| compound | symmetry | system | method | remark | result |
|---|---|---|---|---|---|
| Si₁₁C | No. 115 | - | rev-vdW-DF2 | - | electronic density of states near the Fermi level (within about 0.4 eV) 0.061 states/eV per atom |
| B2 RhIn | - | Zr substituting for In (Zr_In), 6.25% Zr | PBEsol | - | electronic density of states near the Fermi level (within about 0.4 eV) 0.514 states/eV per atom |
| A15 Nb₃Sb | - | - | r2SCAN | doubtful: the average over energy may be far from the value at the Fermi level itself, and can even change the other way | electronic density of states near the Fermi level (within about 0.4 eV) 0.661 states/eV per atom |
| In₆Se₃S₅ | No. 160 | - | HSE06 | - | electronic density of states near the Fermi level (within about 0.4 eV) 0.289 states/eV per atom |
| SrZnBi2 | I4/mmm | neutral C interstitial, 32-atom cell | HSE06 | - | electronic density of states near the Fermi level (within about 0.4 eV) 0.183 states/eV per atom |
| 1T-TaS2 | P-3m1 | Ru substituting for Ta, 11.1% Ru | TM | - | electronic density of states near the Fermi level (within about 0.4 eV) 0.390 states/eV per atom |
| CaPd₄Au₈ | No. 12 | neutral Au monovacancy (V_Au) (10-fold site), 26-atom cell | r2SCAN+SOC | - | electronic density of states near the Fermi level (within about 0.4 eV) 0.391 states/eV per atom |
| Hf₂Zr₃TiN₆ | No. 12 | vanadium substituting for Hf, 1 in 6 | r2SCAN+rVV10 | - | electronic density of states near the Fermi level (within about 0.4 eV) 0.350 states/eV per atom; spin polarization near EF -3.43 %; highest spin moment of any atom 1.791 Bohr magnetons |
| RuRh₂Al₃ | No. 123 | In substituting for Al (In_Al) (8-fold site), 1 in 12 | LDA | - | electronic density of states near the Fermi level (within about 0.4 eV) 0.327 states/eV per atom |
| Sn₂GeSi | No. 164 | neutral Ge-on-Sn antisite defect (Ge_Sn) (next to 1 Ge and 3 Sn), 32-atom cell | LDA | - | electronic density of states near the Fermi level (within about 0.4 eV) 0.247 states/eV per atom |
| Ti₈Mo₄NiRh₃ | No. 221 | - | r2SCAN | - | electronic density of states near the Fermi level (within about 0.4 eV) 0.713 states/eV per atom; formation energy referenced to the Fm3̄m phases of Ti₂MoNi and Ti₂MoRh -4.088 meV/atom |
| HfPt₉Sn₂ | No. 123 | Cu substituting for Pt (Cu_Pt) (site 3 of 4), 1 in 36 | r2SCAN+SOC | - | electronic density of states near the Fermi level (within about 0.4 eV) 0.265 states/eV per atom |